Calculations on Na6K3As2P (Immm) with HSE06 hybrid DFT (remark: doubtful: it includes the strain energy of another functional's geometry) yield a ΔH_mix relative to KNa2P (Fm-3m) and KNa2As (Fm-3m) of 1.228 meV atom⁻¹.